Simulation summary

ordered Ba0.5Sr0.5O2 [Cmmm], +1% (100) biaxial strain
functional: r2SCAN
strain-induced change in total energy: 1.477 meV atom⁻¹
half-trace of the in-plane stress tensor (compression negative): 1.524 GPa

NiO3Sn [R-3], -1.5% strain applied along the [11-20] axis
functional: rigid-ion Morse (force field)
strain-induced change in total energy: 1.772 meV atom⁻¹
stress along the uniaxial loading direction (positive for tension): -3.366 GPa

S3Se5Sn3Ti [P3m1], -0.8% strain applied along the [1-100] axis
functional: rVV10
strain-induced change in total energy: 0.420 meV atom⁻¹
stress along the uniaxial loading direction (positive for tension): -0.803 GPa

AuLaSe2 [C2/m], -3% (001) biaxial strain
functional: SevenNet-0 (machine-learned potential)
strain-induced change in total energy: 6.961 meV atom⁻¹
half-trace of the in-plane stress tensor (compression negative): -1.240 GPa

Cs2KRbCa4Sb4 [I4mm], -0.5% uniaxial strain along [100]
functional: r2SCAN
strain-induced change in total energy: 0.106 meV atom⁻¹
stress along the uniaxial loading direction (positive for tension): -0.163 GPa

TiRhCuGa [F-43m], +1.2% biaxial strain in the (111) plane
functional: PET-OMat-S (machine-learned potential)
strain-induced change in total energy: 3.383 meV atom⁻¹
half-trace of the in-plane stress tensor (compression negative): 3.125 GPa

KNa2O3PS [Cm], -1.5% (001) biaxial strain
functional: PBEsol
strain-induced change in total energy: 1.144 meV atom⁻¹
half-trace of the in-plane stress tensor (compression negative): -0.758 GPa

ordered Si0.5Ge0.5 [P4322], +2.4% strain applied along the [001] axis
functional: WC
strain-induced change in total energy: 4.195 meV atom⁻¹
stress along the uniaxial loading direction (positive for tension): 2.592 GPa

wurtzite CSi, uniaxially strained by +1.6% along [1-100], zero transverse strain
functional: PET-OMat-S (machine-learned potential)
strain-induced change in total energy: 4.053 meV atom⁻¹
stress along the uniaxial loading direction (positive for tension): 7.612 GPa

AlGaTe3 [Cc], (100) biaxial strain, ε∥ = +2%, ε⊥ = 0
functional: PBEsol
strain-induced change in total energy: 4.670 meV atom⁻¹
half-trace of the in-plane stress tensor (compression negative): 1.106 GPa

half-Heusler RhScTe, +0.75% (001) biaxial strain
functional: PBEsol
strain-induced change in total energy: 1.390 meV atom⁻¹
half-trace of the in-plane stress tensor (compression negative): 1.423 GPa

Cd2S2Se3Zn3 [Imm2], -0.75% strain applied along the [010] axis
functional: LDA
strain-induced change in total energy: 0.285 meV atom⁻¹
stress along the uniaxial loading direction (positive for tension): -0.540 GPa